First-principles data

With PBEsol Born charges, we obtain for the cell's unreacted Si-H bonds (7, held in place) around the step Cl* + H* → HCl(g) (at two bonded surface atoms (Si-Cl and Ge-H)) on Si(110) slab with H atoms on the remaining surface sites (cell area 1.3 nm²) (remark: not checked against measurements; the product may have lower forms; rough, from few k-points) a summed infrared intensity of their stretches (after the step, field normal to the surface) of 49 km/mol.